Simulation summary

r2SCAN run on regular Si-Si bond near the interface of SiO2 on Si(001) under 1.5% biaxial compression, 1.5 Å on the Si side of interface 1, site with 1 O and 3 Si bonded neighbours (remark: one site in one model; shallow levels aren't counted; a lower state of another sort isn't counted) finished: thermodynamically stable charge state across the entire band gap of Si = 0.00 e
HISS run on V_O defect in the interface region of Si₄O₅N₂ on Si(001), 0.3 Å from interface 1 in a-Si₄O₅N₂, coordinated by 2 Si (remark: one site in one model; shallow levels aren't counted) finished: thermodynamically stable charge state across the entire band gap of Si = 0.00 e